According to DFT-r2SCAN, HfTa₂W₃N₃ (space group #59) has a bulk elastic modulus of 320 GPa.